When a TaTe4(110)/Ca2ZnN2(110) stack is calculated with r2SCAN+rVV10 (remark: this method failed a lab check: work of separation), the ideal work of separation (W_sep) is 0.533 J/m2.
When P213 FeSi(100) on I-42m Zr3GeO8(101) is calculated with r2SCAN+rVV10, the ideal work of separation (W_sep) is 1.81 J/m2, the closest atomic contact across the interface is 1.77 Å and the potential step due to the interface dipole is 0.778 eV.
We ran r2SCAN+rVV10 on P-1 HfZrO4(001) [baddeleyite (001)] on Fd-3m Si(110) and found that its ideal work of separation (W_sep) is 1.97 J/m2, its closest atomic contact across the interface is 1.65 Å and its potential step due to the interface dipole is -0.621 eV.
When Fm-3m GeTe(100) on Im-3 IrP3(100) is calculated with r2SCAN+rVV10, the ideal work of separation (W_sep) is 1.25 J/m2, the closest atomic contact across the interface is 2.41 Å and the potential step due to the interface dipole is -1.02 eV.
We ran r2SCAN+rVV10 on a Na(110)/Nb5Te4(100) stack and found that its ideal work of separation (W_sep) is 0.489 J/m2, its closest atomic contact across the interface is 3.10 Å and its contact potential difference (CPD) is -1.17 eV.
When a CuInS2(101)/InAs(110) stack is calculated with r2SCAN+rVV10, the ideal work of separation (W_sep) is 0.828 J/m2, the closest atomic contact across the interface is 2.57 Å and the potential step due to the interface dipole is 0.628 eV.
When a TlSbTe2(0001)/Bi2Te2S(0001) stack is calculated with r2SCAN+rVV10, the ideal work of separation (W_sep) is 0.312 J/m2, the closest atomic contact across the interface is 3.49 Å and the potential step due to the interface dipole is -0.544 eV.
We ran r2SCAN+rVV10 on two-layer bismuth and found that its work of adhesion (W_ad) is 0.383 J/m2, its tangential stiffness is 39.3 GPa/nm and its interlayer distance between facing atomic planes is 2.66 Å.
We ran r2SCAN+rVV10 on an Al(111)/Bi2Ir2O7(111) stack and found that its ideal work of separation (W_sep) is 3.01 J/m2, its closest atomic contact across the interface is 1.78 Å and its contact potential difference (CPD) is -1.74 eV.
When a Dy2O3(110)/InP(110) stack is calculated with r2SCAN+rVV10, the ideal work of separation (W_sep) is 0.763 J/m2, the closest atomic contact across the interface is 2.15 Å and the potential step due to the interface dipole is -1.72 eV.
When a Ti2N(110)/La2SiO5(100) stack is calculated with r2SCAN+rVV10 (remark: this method failed a lab check: work of separation), the ideal work of separation (W_sep) is 1.55 J/m2.
We ran r2SCAN+rVV10 on a PdCoO2(01-12)/PbBi2S4(001) stack (remark: this method failed a lab check: work of separation) and found that its ideal work of separation (W_sep) is 0.958 J/m2.
When a HfSiO4(110)/Ca2Si(100) stack is calculated with r2SCAN+rVV10, the ideal work of separation (W_sep) is 0.818 J/m2, the closest atomic contact across the interface is 2.25 Å and the potential step due to the interface dipole is 1.29 eV.
We ran r2SCAN+rVV10 on a SiB3(100)/AlSb(100) stack, lattice match 2 and found that its ideal work of separation (W_sep) is 2.21 J/m2, its closest atomic contact across the interface is 2.08 Å and its potential step due to the interface dipole is 0.841 eV.
We ran r2SCAN+rVV10 on a CuBSe2(110)/monoclinic Ga2O3(100) stack and found that its ideal work of separation (W_sep) is 0.298 J/m2, its closest atomic contact across the interface is 3.00 Å and its potential step due to the interface dipole is -0.0854 eV.
We ran r2SCAN+rVV10 on P-3m1 Ta2C(01-11) on C2/c LaNbO4(010) (remark: this method failed a lab check: work of separation) and found that its ideal work of separation (W_sep) is 1.50 J/m2.
We ran r2SCAN+rVV10 on an AcH2(111)/Ru(0001) stack and found that its ideal work of separation (W_sep) is 2.61 J/m2, its closest atomic contact across the interface is 1.77 Å and its contact potential difference (CPD) is -2.78 eV.
When Fm-3m LaSe(100) on Fd-3m Y2Ti2O7(100) is calculated with r2SCAN+rVV10 (remark: this method failed a lab check: work of separation), the ideal work of separation (W_sep) is 1.24 J/m2.
We ran r2SCAN+rVV10 on a ScPt3(111)/Ta2GaC(0001) stack and found that its ideal work of separation (W_sep) is 5.17 J/m2, its closest atomic contact across the interface is 2.56 Å and its contact potential difference (CPD) is -0.106 eV.
We ran r2SCAN+rVV10 on Pa-3 PtP2(100) on F-43m CdS(100) and found that its ideal work of separation (W_sep) is 1.43 J/m2, its closest atomic contact across the interface is 2.08 Å and its potential step due to the interface dipole is -0.894 eV.
When a Pd13Te3(111)/TiW(111) [bcc (111)] stack is calculated with r2SCAN+rVV10, the ideal work of separation (W_sep) is 5.70 J/m2, the closest atomic contact across the interface is 2.60 Å and the contact potential difference (CPD) is 1.32 eV.
When R-3m MgB9N(01-15) on I-42d CuGaSe2(103) is calculated with r2SCAN+rVV10, the ideal work of separation (W_sep) is 2.41 J/m2, the closest atomic contact across the interface is 2.04 Å and the potential step due to the interface dipole is -0.162 eV.
When a Bi12SiO20(100)/cubic GaN(100) stack is calculated with r2SCAN+rVV10, the ideal work of separation (W_sep) is 2.86 J/m2, the closest atomic contact across the interface is 1.84 Å and the potential step due to the interface dipole is -3.77 eV.
When I-42d ZnSnAs2(100) on Pm-3m BaSnO3(100), fit 2 is calculated with r2SCAN+rVV10, the ideal work of separation (W_sep) is 1.39 J/m2, the closest atomic contact across the interface is 1.98 Å and the potential step due to the interface dipole is -0.112 eV.
When a RbO(011)/Fe2O3(01-12) stack is calculated with r2SCAN+rVV10, the ideal work of separation (W_sep) is 0.569 J/m2, the closest atomic contact across the interface is 2.76 Å and the potential step due to the interface dipole is -2.98 eV.
We ran r2SCAN+rVV10 on a TmMg(110)/CaCN2(01-12) stack (remark: this method failed a lab check: work of separation) and found that its ideal work of separation (W_sep) is 1.12 J/m2.
When a ZnAl2O4(110)/CoAl2O4(110) stack is calculated with r2SCAN+rVV10, the ideal work of separation (W_sep) is 4.88 J/m2, the closest atomic contact across the interface is 1.91 Å and the potential step due to the interface dipole is 0.0451 eV.
When a Ti(10-10)/TiAl3(101) stack is calculated with r2SCAN+rVV10, the ideal work of separation (W_sep) is 4.27 J/m2, the closest atomic contact across the interface is 2.63 Å and the contact potential difference (CPD) is -0.508 eV.
We ran r2SCAN+rVV10 on Im-3m Ta(100) on C2/m Lu2Si2O7(110) (remark: this method failed a lab check: work of separation) and found that its ideal work of separation (W_sep) is 1.83 J/m2.
When a Ge(100)/orthorhombic BaTiO3(100) stack is calculated with r2SCAN+rVV10, the ideal work of separation (W_sep) is 1.58 J/m2, the closest atomic contact across the interface is 1.97 Å and the potential step due to the interface dipole is 0.371 eV.
We ran r2SCAN+rVV10 on I41/a CaZnF4(101) on I-42d CuInS2(101) and found that its ideal work of separation (W_sep) is 1.14 J/m2, its closest atomic contact across the interface is 2.11 Å and its potential step due to the interface dipole is 0.191 eV.
We ran r2SCAN+rVV10 on an YGe(001)/LaTaO4(100) stack (remark: this method failed a lab check: work of separation) and found that its ideal work of separation (W_sep) is 1.30 J/m2.